{"compound": "monoclinic Bi3VNbO9", "space_group": "P2_1, No. 4", "method": "PBE+U", "length of lattice vector a [Å]": 5.522, "b [Å]": 5.571, "cell parameter along the c axis [Å]": 12.83, "angle β between the conventional lattice vectors a and c [degrees]": 101.8}
{"compound": "rhombohedral ZnSnO3", "space_group": "R32, No. 155", "system": "P = 2.5 GPa", "method": "DFT-PBEsol", "length of lattice vector a [Å]": 5.256, "cell parameter along the c axis [Å]": 14.13, "density [g cm⁻³]": 6.837, "average nearest-neighbor distance [Å]": 2.024, "d_min(O–first shell) [Å]": 2.014, "longest O bond length in the first coordination shell [Å]": 2.256}
{"compound": "HfTi8", "space_group": "Amm2", "system": "-1% biaxial strain in the (001) plane", "method": "DFT-PBEsol", "length of lattice vector a [Å]": 2.799, "b [Å]": 4.507, "cell parameter along the c axis [Å]": 23.87, "density [g cm⁻³]": 6.194, "average nearest-neighbor distance [Å]": 2.673, "d_min(Hf–first shell) [Å]": 2.661}
{"compound": "Hf2ZrTiO8", "space_group": "Amm2", "method": "DFT-PBEsol", "length of lattice vector a [Å]": 3.530, "b [Å]": 7.046, "cell parameter along the c axis [Å]": 10.29, "density [g cm⁻³]": 8.097, "average nearest-neighbor distance [Å]": 2.009}
{"compound": "monoclinic CdCu3O4", "space_group": "Pm, No. 6", "method": "DFT-PBEsol", "length of lattice vector a [Å]": 5.179, "b [Å]": 3.305, "cell parameter along the c axis [Å]": 5.563, "density [g cm⁻³]": 6.460, "average nearest-neighbor distance [Å]": 1.936, "angle β between the conventional lattice vectors a and c [degrees]": 97.75}
{"compound": "rutile NiF2", "space_group": "P4_2/mnm, No. 136", "system": "+2.4% biaxial strain parallel to (001)", "method": "DFT-PBEsol", "length of lattice vector a [Å]": 4.748, "cell parameter along the c axis [Å]": 2.977, "density [g cm⁻³]": 4.784, "average nearest-neighbor distance [Å]": 1.999, "d_min(Ni–first shell) [Å]": 1.999, "longest Ni bond length in the first coordination shell [Å]": 2.023, "measured": "unstrained NiF2 (tetragonal, P42/mnm): a = 4.651, c = 3.084 Å, density 4.7 g/cm³"}
{"compound": "monoclinic Dy4Fe3C5", "space_group": "C2/m, No. 12", "method": "DFT-PBE", "length of lattice vector a [Å]": 11.17, "b [Å]": 3.726, "cell parameter along the c axis [Å]": 9.483, "angle β between the conventional lattice vectors a and c [degrees]": 114.6}
{"compound": "defect chalcopyrite ZnIn2Te4", "system": "-0.5% biaxial strain parallel to (001)", "method": "DFT (LDA)", "length of lattice vector a [Å]": 6.010, "cell parameter along the c axis [Å]": 12.24, "density [g cm⁻³]": 6.053, "average nearest-neighbor distance [Å]": 2.668, "d_min(Zn–first shell) [Å]": 2.620, "longest Zn bond length in the first coordination shell [Å]": 2.620, "measured": "unstrained ZnIn2Te4 (defect chalcopyrite, I-4): a = 6.122, c = 12.24 Å (298 K), density 5.83 g/cm³"}
{"compound": "La2CoNi", "space_group": "R3m", "system": "at 2 GPa", "method": "DFT-PBE", "length of lattice vector a [Å]": 4.000, "cell parameter along the c axis [Å]": 21.27, "density [g cm⁻³]": 6.686, "average nearest-neighbor distance [Å]": 2.643, "d_min(Ni–first shell) [Å]": 2.309, "longest Ni bond length in the first coordination shell [Å]": 2.309}
{"compound": "rhombohedral RuAl2B6", "space_group": "R-3m, No. 166", "method": "DFT-PBE", "length of lattice vector a [Å]": 5.212, "cell parameter along the c axis [Å]": 9.880, "density [g cm⁻³]": 4.713, "average nearest-neighbor distance [Å]": 1.953}
{"compound": "rhombohedral LaYSc2O6", "space_group": "R32, No. 155", "method": "DFT-r2SCAN", "length of lattice vector a [Å]": 5.709, "cell parameter along the c axis [Å]": 13.76, "density [g cm⁻³]": 5.306, "average nearest-neighbor distance [Å]": 2.125}
{"compound": "orthorhombic Ba4CoPd4Si5", "space_group": "Cmcm, No. 63", "method": "DFT-PBE", "length of lattice vector a [Å]": 4.319, "b [Å]": 31.33, "cell parameter along the c axis [Å]": 9.698}
{"compound": "Pb3Ti2SnO9", "space_group": "Cm", "system": "-2% uniaxial strain along [001]", "method": "DFT-PBE", "length of lattice vector a [Å]": 11.15, "b [Å]": 5.500, "cell parameter along the c axis [Å]": 7.177, "density [g cm⁻³]": 7.533, "average nearest-neighbor distance [Å]": 2.021, "d_min(Ti–first shell) [Å]": 1.737}
{"compound": "MgCd4O5", "space_group": "P63mc", "method": "DFT-PBEsol", "length of lattice vector a [Å]": 3.530, "cell parameter along the c axis [Å]": 28.55, "density [g cm⁻³]": 5.971, "average nearest-neighbor distance [Å]": 2.124, "d_min(O–first shell) [Å]": 1.957, "longest O bond length in the first coordination shell [Å]": 2.207}
{"compound": "tetragonal SrCa3Hg2Sn2", "space_group": "P-4m2, No. 115", "system": "uniaxial strain ∥ [001]: +3%", "method": "DFT-PBE", "length of lattice vector a [Å]": 5.505, "cell parameter along the c axis [Å]": 7.965, "density [g cm⁻³]": 5.822, "average nearest-neighbor distance [Å]": 3.372, "d_min(Sn–first shell) [Å]": 3.353, "longest Sn bond length in the first coordination shell [Å]": 4.146}
{"compound": "Al3PAs2", "space_group": "Cmc21", "system": "-1.5% uniaxial strain along [010]", "method": "DFT-PBEsol", "length of lattice vector a [Å]": 11.93, "b [Å]": 6.747, "cell parameter along the c axis [Å]": 6.512, "density [g cm⁻³]": 3.317, "average nearest-neighbor distance [Å]": 2.388, "d_min(P–first shell) [Å]": 2.359}
{"compound": "rhombohedral Al2PAs", "space_group": "R3m, No. 160", "system": "uniaxial strain ∥ [11-20]: +0.75%", "method": "DFT-PBE", "length of lattice vector a [Å]": 3.972, "cell parameter along the c axis [Å]": 19.44, "density [g cm⁻³]": 2.984, "average nearest-neighbor distance [Å]": 2.410, "d_min(P–first shell) [Å]": 2.386, "longest P bond length in the first coordination shell [Å]": 2.421}
{"compound": "tetragonal Pt8In2Te", "space_group": "P4/mmm, No. 123", "method": "DFT-PBEsol", "length of lattice vector a [Å]": 4.012, "cell parameter along the c axis [Å]": 11.51, "density [g cm⁻³]": 17.18, "average nearest-neighbor distance [Å]": 2.755, "d_min(Pt–first shell) [Å]": 2.686, "longest Pt bond length in the first coordination shell [Å]": 2.837}
{"compound": "tetragonal BaCaCd2O4", "space_group": "P4/mmm, No. 123", "method": "DFT-PBEsol", "length of lattice vector a [Å]": 4.328, "cell parameter along the c axis [Å]": 6.787, "density [g cm⁻³]": 6.089, "average nearest-neighbor distance [Å]": 2.311}
{"compound": "tetragonal EuZn3Sn8", "space_group": "I4_1/amd, No. 141", "method": "PBE+U", "length of lattice vector a [Å]": 12.39, "cell parameter along the c axis [Å]": 8.446}
{"compound": "monoclinic GeSn2N4", "space_group": "Pm, No. 6", "system": "P = 6 GPa", "method": "DFT-PBEsol", "length of lattice vector a [Å]": 8.307, "b [Å]": 3.261, "cell parameter along the c axis [Å]": 8.234, "density [g cm⁻³]": 6.192, "average nearest-neighbor distance [Å]": 1.922, "d_min(Sn–first shell) [Å]": 1.980}
{"compound": "orthorhombic Sc3Ni4Si4", "space_group": "Immm, No. 71", "method": "DFT-PBE", "length of lattice vector a [Å]": 3.848, "b [Å]": 6.470, "cell parameter along the c axis [Å]": 12.64}
{"compound": "rhombohedral Si2CGe", "space_group": "R3m, No. 160", "system": "+1.5% biaxial strain parallel to (0001)", "method": "DFT-PBE", "length of lattice vector a [Å]": 3.611, "cell parameter along the c axis [Å]": 17.67, "density [g cm⁻³]": 3.515, "average nearest-neighbor distance [Å]": 2.070, "d_min(C–first shell) [Å]": 1.911, "longest C bond length in the first coordination shell [Å]": 2.177}
{"compound": "RbVMnO6", "space_group": "Imma", "system": "+0.75% biaxial strain in the (100) plane", "method": "DFT (LDA)", "length of lattice vector a [Å]": 6.691, "b [Å]": 6.942, "cell parameter along the c axis [Å]": 9.692, "density [g cm⁻³]": 4.239, "average nearest-neighbor distance [Å]": 1.929, "d_min(Mn–first shell) [Å]": 1.765}